PbSnI4 (P21/m) / DFT-r2SCAN / average in-plane electron effective mass (r2SCAN): 0.23 m_0
PuCo6Ni6B6 (R-3m) / PBEsol, at 300 K with vibrations / V(300 K) from PBEsol including phonons: 9.74 Å³ per atom
NdOBr (P4/nmm), U: 5, valence: 3 / r²SCAN+U, with Nd³⁺ and U = 5 eV / r2SCAN+U bandgap with 4f electrons treated as valence: 3.98 eV
RbTaB2O6 (Pmn21) / DFT-r2SCAN / calculated density: 4.56 g/cm3 / formation energy ΔEcp relative to the most competing phases: -8 meV per atom / cohesive energy per atom: 6.59 eV atom⁻¹
Os2BeAl (Fm-3m) / DFT (LDA) / TD-DFT optical penetration depth δp at λ = 30.4 nm: 26.7 nm / TD-DFT optical penetration depth δp at λ = 58.4 nm: 7.8 nm / R(30.4 nm) from TDDFT: 0.99 % / R(58.4 nm) from TDDFT: 28.7 %
BiTeI (P3m1), temperature: 600, bands: hse06 / Boltzmann transport at a constant relaxation time (r²SCAN's bands fitted to HSE06's, with spin-orbit coupling) / undoped Seebeck coefficient at 600 K: -94 μV K⁻¹
NdRh3P (P4mm) / DFT-r2SCAN / formation enthalpy: -0.99 eV atom⁻¹
Th2ReTc2Al (Cmcm) / DFT-r2SCAN / calculated density: 12.34 g/cm3 / formation energy ΔEcp relative to the most competing phases: 32 meV per atom / cohesive energy per atom: 6.19 eV atom⁻¹ / DOS at the Fermi level: 0.90 per eV per atom
MgZn3O4 (P3m1) / a calculation of effective masses (r²SCAN on HSE06's structure, without spin-orbit coupling) / hole effective mass in the lightest direction: 1.42 m_0 / vertical energy spacing from the valence band edge to the next band below: 0.00 eV / smallest splitting between the lowest and next conduction bands near the conduction band minimum: 2.10 eV / smallest separation ΔE_min to the next band for near-edge hole states: 0.00 eV
KAg2VS4 (I-42m) / DFT-HSE06 / theoretical bandgap energy: 0.44 eV
TiAuAl (P63/mmc) / DFT-r2SCAN / calculated density: 9.19 g/cm3 / cohesive energy per atom: 4.46 eV atom⁻¹ / DOS at the Fermi level: 0.57 per eV per atom
Ga2Al(AsO4)3 (C2), gap: G0W0 / the Bethe-Salpeter equation (on r²SCAN's bands, from G0W0's gap) / theoretical first bright exciton energy (based on the G0W0 gap): 6.90 eV
LiNiBeSi (F-43m) / DFT-r2SCAN / calculated density: 4.23 g/cm3 / cohesive energy per atom: 4.01 eV atom⁻¹ / DOS at the Fermi level: 0.235 per eV per atom
SrTl2Pb (P4/mmm), wavelength: 532, thickness: 10 / PBEsol, from the optical spectrum / plasma frequency of the Drude term: 6.94 eV
AsSeI (P21/c) / r²SCAN+rVV10, averaged at 300 K / average effective mass of holes: 2.11 m_0
ordered K0.5Na0.5BH4 (P-4m2) / the Bethe-Salpeter equation (on r²SCAN's bands) / lowest singlet exciton binding energy from the Bethe–Salpeter equation: 1.624 eV / energy of the first bright exciton relative to the lowest singlet exciton: 0.000 meV / total oscillator strength of the first bright excitonic transition: 9.34 per nm³ / lowest bright exciton oscillator strength for optimally polarised light: 14.0 per nm³